Calculated properties

amorphous SiO₂ slab bearing 4.1 OH per square nanometer of surface, band of the Si-O stretch of OH bonded to Si (mixed with the motion of the slab's own bonds; the higher in wavenumber of 2 such; one mode per cell) at the reacting site before the step O-H* + O-Si(nPr)Cl2* → (O)2Si(nPr)Cl* + HCl (earlier: Si(nPr)Cl3 binds at O-H and loses Cl as HCl), simulation cell of 1.5 nm² by r²SCAN+rVV10 (remark: one small patch, and a learned potential made the glass) -> mean length of the bonds involved in the stretch 1.612 angstrom, longitudinal interatomic force constant (Cartesian IFC) of the bond 29.3 eV/Å², relative weight of the specified vibration in the band 68 %
2×1 Si(001) surface (clean except at the reaction site), band of the Si-H stretch of SiH bonded to Ge and two Si (one mode per cell) at the reacting site after the step SiH2* → SiH* + H* (bridging neighbouring atoms of two dimers in one row (Ge and Ge)), simulation cell of 2.4 nm² by rev-vdW-DF2 (remark: the product may have lower forms) -> mean length of the bonds involved in the stretch 1.506 angstrom